Simulation summary

Sc2CoSiGe (#12) by r²SCAN → avg. distance from Co to its 4 NNs 2.325 angstrom
Mo4CoNi3Ge4 (#6) by r²SCAN → avg. distance from Co to its 4 NNs 2.331 angstrom, avg. distance from Ni to its 4 NNs 2.322 angstrom
Ca3MnCo2Ru3P6 (#22) by GGA-PBEsol → avg. distance from Co to its 4 NNs 2.290 angstrom
Eu2CoRu3Si4 (#21) by GGA-PBEsol → avg. distance from Co to its 4 NNs 2.305 angstrom
Cr2Co3Ni3S8 (F222) by r²SCAN (remark: doubtful) → avg. distance from Co to its 4 NNs 2.244 angstrom